DFT results

When the (11-27)[1-100] symmetric tilt grain boundary in hcp Ru is calculated with RPBE (remark: the same calculation in r2SCAN missed its lab check), the GB energy is 1.966 J/m^2. When the gas-phase protonolysis TS for SiBr₄ + CH₃OH → SiBr₃OCH₃ + HBr (singlet path) is calculated with ωB97X-D3(BJ), the bond-forming H···Br distance is 1.85 angstrom and the MBO(H···Br) for the bond being formed is 0.38. We ran r2SCAN ΔSCF on r2SCAN+rVV10 geometries on a surface Si atom (bonded to 3 N, and to C of the adsorbate; 0.3 Å below the adsorbate-free surface's top heavy atom; one of 2 alike) beside intact adsorbed pyridine on bare β-Si₃N₄ (0001) surface (coverage 0.67 per nm²) (remark: its lab check passed, but had no case like this; the surface is metastable, as it has a lower form) and found that its Si 2p3/2 XPS peak position on a binding-energy scale zeroed at the adsorbate-free surface's vacuum level and calibrated with one measured line is 106.83 eV, its Si 2p3/2 chemical shift referenced to the substrate's own Si 2p3/2 line is 0.02 eV, its initial-state contribution to the Si 2p3/2 core-level shift relative to the substrate peak is 0.04 eV and its relaxation contribution to the Si 2p3/2 chemical shift with respect to the substrate peak is -0.02 eV. We ran ωB97M-V//ωB97X-D3(BJ) on the gas-phase dissociation Sn(OH)(dmap)⁻ (rearranged) → Sn(dmap) + OH⁻ (dmap: 1-dimethylamino-2-propoxo) (remark: not checked against measurements; the ion is at best metastable; a dipole-bound anion wouldn't show in this basis) and found that its dissociation energy D_0 is 2.44 eV. We ran r2SCAN ΔSCF on a complex of interstitial O and interstitial O (Oᵢ–Oᵢ) in 4H-silicon carbide (P6₃mc) (4H polytype, charge 0, on the C site with 4 Si at 1.88 to 1.90 Å, atom: O with 1 C at 1.42 Å and 2 Si at 1.69 to 1.90 Å, part of the defect) (remark: such values missed their lab check) and found that its O 1s XPS chemical shift vs. O on the C site (q = +2) is -1.18 eV, its O 1s initial-state CLS vs. O_C (q = +2) is -2.03 eV and its final-state contribution to the O 1s core-level shift relative to O on the C site in charge state +2 is 0.85 eV. When interstitial H at the metastable form of the coincidence interface of Si-terminated NiSi2(111) with N-terminated TiN(111) (one solute atom per 0.88 nm², matched at 7:12 surface cells, rotated by 10.9°, TiN strained by -2.8% and -2.8%) is calculated with RPBE (remark: not checked against measurements; an idealized interface, with no sites tried inside the TiN; the clean interface may be only metastable), the ground-state-site segregation energy from an interstitial site in bulk NiSi₂ (negative if energetically favourable) is -1.59 eV. When one H2 molecule in amorphous phosphosilicate with a 1:8 phosphorus-to-silicon atom ratio (represented by Si₃₂P₄O₇₄) (at one cell's bottleneck, in a ring of 7 Si, 1 P and 8 O atoms, centred 2.16 Å from the nearest atom of the undisturbed glass, closest contact H to O 2.18 Å, at the transition state) is calculated with r2SCAN+rVV10 (remark: the glass is a bond-switching model), the Bader charge q_mol of the molecule is 0.00 e, the bond distance within the molecule is 0.741 angstrom, the max. glass-atom displacement is 0.33 angstrom and the energy cost of deforming the glass is 0.18 eV. We ran HSE on interstitial F next to interstitial F in α-quartz SiO2 (P3221) (charge -1, spin 1/2, about C1 symmetry, nucleus: O with 2 Si at 1.66 to 1.85 Å, with the most spin) (remark: this charge is never the stable one; HSE06, which gave the structure, may spread the hole too far; the sign means little, as η is near 1) and found that its e²qQ/h for ¹⁷O is -8.35 MHz and its quadrupolar asymmetry parameter ηQ is 0.92. We ran a collision-limit estimate on ωB97M(2)//PBE0-D3(BJ) on the gas-phase reaction Zr(SH)4 → Zr(SH)3 + SH (remark: not checked against measurements) and found that its log10 of the upper limit to the high-pressure-limit rate constant (s⁻¹) at 200 °C is -22.6, its log10 of the upper limit to the high-pressure-limit rate constant (s⁻¹) at 300 °C is -15.4 and its log10 of the upper limit to the high-pressure-limit rate constant (s⁻¹) at 400 °C is -10.4. When a surface Hf atom (bonded to 6 O and H, and to C of the adsorbate; 1.6 Å below the adsorbate-free surface's top heavy atom) beside intact adsorbed ZnEt2 on monoclinic HfO₂(1̄11) hydroxylated to 2.3 bridged and 2.3 terminal OH groups/nm² (coverage 0.76 per nm²) is calculated with PBEsol ΔSCF on r2SCAN+rVV10 geometries (remark: its lab check passed, but had no case like this; less sure for a transition metal in a compound), the Hf 4f7/2 chemical shift referenced to the substrate's own Hf 4f7/2 line is 0.07 eV. We ran RPBE//r2SCAN+rVV10 on the etch step (*Si)2(*SiF)GeF → the surface without it + GeF2(g) (GeF2 leaving, with its neighbour's F; Ge in place of the reacting Si atom) on Si(100) 2×1 with both atoms of every dimer bearing one F (1.18 nm² cell) (remark: r2SCAN+rVV10 missed its lab check on barriers; a higher saddle may lie on the way; for the first to leave a perfect terrace; the saddle covers only part of the step; the saddle may be that of another motion) and found that its Ea is 3.75 eV, its backward barrier from an intermediate is 0.19 eV and its highest overall barrier between any state and a later state, with the desorption step counted is 3.75 eV. We ran rev-vdW-DF2 on r2SCAN+rVV10 geometries on the reaction Si-O + HBr → Si-Br + H-O of one molecule with one Si-O bond in Si₃₂C₁₆O₄₈H₃₂ model of organosilicate glass (SiCOH) in which one bridge in four is CH₂ (at one 1.64 Å bond picked for a low transition state, with the attacked Si bonded to 3 O and 1 C, and the leaving O to 2 Si at an angle of 135° to the bond) (remark: barely checked against measurements; the glass is a bond-switching model; probably about 0.2 eV too low, to judge by coupled cluster on molecules) and found that its TS energy (relative to the isolated molecule and bare glass) is 0.82 eV and its activation energy Ea from the lowest-energy pre-reaction state at the bond is 0.88 eV. We ran scalar-relativistic r2SCAN on an isolated pair of neutral O and Ni atoms (lowest electronic state found, positive if the Ni end is positive) and found that its dipole moment function μ(R) at R = 0.9 Å is -2.11 D, its dipole moment function μ(R) at R = 1 Å is -1.00 D, its dipole moment function μ(R) at R = 1.1 Å is 0.17 D, its dipole moment function μ(R) at R = 1.2 Å is 1.26 D, its dipole moment function μ(R) at R = 1.3 Å is 2.21 D and its dipole moment function μ(R) at R = 1.4 Å is 3.01 D. We ran ωB97M-V/SMD//B3LYP-D4 on the aqueous SiH₃-Cl + H2O reaction (Si-Cl cleavage) (3 further explicit waters, in pure water, associative path) (remark: this method missed its lab check) and found that its gas-phase electronic component of the free-energy barrier at 25 °C is 45.9 kJ mol⁻¹, its continuum solvation term of the activation Gibbs energy ΔG‡ at 25 °C is -60.5 kJ mol⁻¹, its ΔZPE‡ at 25 °C is -0.5 kJ mol⁻¹, its thermal enthalpy contribution to the Gibbs free energy of activation at 25 °C is -0.9 kJ mol⁻¹ and its entropy correction (-TΔS) to the Gibbs activation energy at 25 °C is 38.2 kJ mol⁻¹. When a 3-atom Ni cluster on the bare TiN(100) surface (unreacted with the surface) is calculated with r2SCAN+rVV10 (remark: this method missed its lab check), the energy of the heaped or upright form less the flat-lying form is 0.32 eV. When the gas-phase dissociative ionization e⁻ + SiMe(NH2)2 → Si(NH2)2⁺ + CH3 + 2 e⁻ is calculated with CCSD(T)//ωB97X-D3(BJ) (remark: not checked against measurements), the thermodynamic energy threshold E_thr at 0 K is 9.87 eV. When the gas-phase reaction Al(CH2CHCH2)Cl2 → Al(CH2CHCH)Cl + HCl is calculated with PBE0-D3(BJ) (remark: not checked against measurements), the reaction enthalpy at 298 K is 243.0 kJ mol⁻¹ and the entropy of reaction at 298 K and 1 bar is 128 J/(mol K). When interstitial H (Hᵢ) in ordered Hf₀.₅Zr₀.₅O₂ (P2₁) (an ordered alloy, with the pure elements as reservoirs) is calculated with r2SCAN with HSE06 band edges (remark: a lower state may be missing; not checked against measurements), the E_form (EF at midgap) is 0.25 eV and the lowest-formation-energy charge state at midgap is 1 e. We ran r²SCAN on the N_O defect in a-In-Ga-O (In/Ga = 1/2) (at an O site originally bonded to Ga at 1.78 Å, In at 2.05 Å, In at 2.12 Å) (remark: a learned potential made the glass; not checked against measurements, and a related check on crystals missed; one site in one model) and found that its ΔE for filling V_O with ½N₂ (q = 0 → -1, EF = E_CBM, negative if favorable) is 0.98 eV and its ΔE for filling V_O with ½N₂ (q = +2 → -1, EF = E_CBM, negative if favorable) is -0.20 eV. We ran r2SCAN with half a core hole on an O atom (neighbours Ga at 1.81 Å (which has 4 O), Ga at 1.86 Å (4 O), In at 2.08 Å (5 O)) in underdense amorphous InGaZnO₄ of density 4.75 g/cm³ (defect-free, quenched sample 4, 1 eV broadening, energy scale calibrated to ZnO's measured peak) (remark: not checked against measurements; a learned potential made the glass) and found that its absolute height of the 1st of 3 peaks in the oxygen K-edge absorption spectrum is 1.18 Mb, its maximum cross-section σ_max of O K-edge absorption peak 2 of 3 is 1.13 Mb and its O K-edge absorption cross section at the 3rd of 3 peaks is 0.44 Mb. When a Zn atom (bonded to 4 O at 1.92 to 2.15 Å; 6.9 Å into the amorphous InGaZn4O7 from the interface) in a stack of bilayer of a-Al₂O₃ on top of a-InGaZn₄O₇ is calculated with HSE06 ΔSCF (remark: atoms' shifts narrowly missed their lab check; one small model of the interface), the Zn 2p core-electron binding energy shift (ΔCEBE), with the a-InGaZn₄O₇ interior average set to zero is -0.32 eV. When V_O with 2 added H near the a-HfO₂/a-In₃GaZn₂O₈ interface (0.5 Å into the amorphous In3GaZn2O8 from interface 2) is calculated with HISS (remark: one site in one model; one charge is only metastable; the glass itself may hold the carrier; the same calculation in HSE06 missed its lab check), the Et − Ev (+2/0), a-In₃GaZn₂O₈ is 3.58 eV. When a neutral Br atom interacting with a neutral Sb atom in vacuum (lowest electronic state found, relative to the separate atoms) is calculated with scalar-relativistic r2SCAN (remark: not checked against measurements), the pair interaction energy at an interatomic distance of 2.2 Å is -2.138 eV and the pair interaction energy at an interatomic distance of 2.4 Å is -2.845 eV. We ran RPBE on r2SCAN geometries on solute Ge atoms in tantalum disilicide (P6₂22) (rich limits set by the pure elements or spontaneous vacancies, ignoring other compounds) (remark: the same calculation in r2SCAN missed its lab check) and found that its Q (V_Si mechanism, equilibrium, Ta-rich, from the most stable site) is 1.81 eV and its equilibrium Ea for Si-vacancy-assisted diffusion from the ground-state site, Si-rich is 2.48 eV. When wurtzite-type AlN with zinc substituted on 8.33% and hafnium on 8.33% of the cation sites (stress-free, one quasi-random Al40Zn4Hf4N48 cell) is calculated with DFT-LDA (remark: the same calculation in r2SCAN+rVV10 missed its lab check), the kt² is 10.3 %. We ran DD-r2SCAN on a complex of a substitutional Ge impurity at the Ga site and a vacant Ga site (Ge_Ga–Va_Ga) in beta-gallium oxide (C2/m) (in its lowest form at each charge) (remark: the supercell may bias an open shell's anisotropy; not checked against measurements) and found that its minimum principal component of the elastic dipole tensor for q = 0 (positive = expansive) is -19.5 eV, its intermediate principal elastic dipole component, charge 0 (sign convention: positive = expansive) is -6.7 eV and its elastic dipole tensor, max. principal value (q = 0, > 0 for expansion) is 1.9 eV. When lanthanum and tungsten co-doped tetragonal-phase HfO₂ (P42/nmc), at 6.25% and 3.12% of cation sites, respectively (stress-free, one quasi-random Hf29La2WO64 cell) is calculated with r2SCAN+rVV10 (remark: the tetragonal cell is distorted, and is tetragonal only on average), the crystal volume per cation-sublattice site is 33.87 Å3. When an In atom (bonded to 5 O; 3.60 Å from the defect) at an O vacancy holding two H (charge +2; as one H on metal and a hydroxyl; the missing O was bonded to 4 In and 1 Zn; nearest metals Zn at 2.0 Å, In at 2.3 Å, In at 2.6 Å, In at 2.7 Å and In at 2.8 Å) in a-In-Zn-O (cation ratio In:Zn = 5:1) is calculated with r²SCAN (remark: such values missed their lab check, which had only other elements; a learned potential made the glass), the ¹¹⁵In quadrupolar coupling constant C_Q is -256 MHz and the ηQ is 0.22. We ran r²SCAN on a complex of a vacant O site and interstitial H (Va_O–Hᵢ) in monoclinic zirconia (P2₁/c) (charge -1, on the O site with 4 Zr at 2.15 to 2.27 Å) (remark: such values missed their lab check) and found that its initial-state O 1s BE shift vs. pristine bulk (one atom at 2.4 Å from the defect center, lower-valued of 2 distinct environments there) is -0.34 eV, its O 1s BE shift vs. defect-free bulk in the initial-state approximation (single atom 2.4 Å from the defect centre, higher-valued of 2 environments at this distance) is -0.15 eV, its defect-induced change in the 1s binding energy of one oxygen atom 2.7 Å from the center of the defect (initial-state model, relative to the perfect crystal) is -0.12 eV, its defect-induced change in the 1s binding energy of one oxygen atom 2.8 Å from the center of the defect (initial-state model, relative to the perfect crystal) is -0.18 eV, its defect-induced change in the 1s binding energy of one oxygen atom 2.9 Å from the center of the defect (initial-state model, relative to the perfect crystal) is -0.13 eV and its defect-induced change in the 1s binding energy of one oxygen atom 3.0 Å from the center of the defect (initial-state model, relative to the perfect crystal) is -0.01 eV. We ran ωB97M-V//ωB97X-D3(BJ) on the reactant complex of the gas-phase reaction Ru(cyclo[CHCHCHCHN])(EtCp) + SiF(OSiH3)3 → Ru(EtCp)F + Si(OSiH3)3(cyclo[NCHCHCHCH]) (singlet; second reactant: a molecular model of a fluoride; surface modeled: silica) (remark: not checked against measurements) and found that its enthalpy minus the summed enthalpies of the isolated reactants, all at 298 K is -37.2 kJ mol⁻¹. We ran RPBE//rev-vdW-DF2 on the reaction MoI2* → MoI* + I* on Si-terminated tetragonal MoSi2(112) and found that its Ea from the adsorbed reactant is 0.32 eV. When the ionizing collision of an electron with a free SiHI molecule producing SiH + I⁺ + 2e is calculated with PBE0-D3(BJ)//ωB97X-D3(BJ) (remark: not checked against measurements), the thermodynamic energy threshold E_thr at 0 K is 13.41 eV.